When fluorine substituting for oxygen in amorphous InGaZnO4 generated with a cooling rate of 3 K/ps (O site with Ga–O = 1.85 Å and Zn–O = 2.03, 2.07, 2.09 Å before defect formation) is calculated with DFT (r2SCAN) (remark: a learned potential made the glass; not checked against measurements; one site in one model), the Fermi level, counted upwards from the conduction band minimum, at which the ion takes two electrons and parts into a neutral O vacancy and a distant ion (charge +1) is 1.09 eV.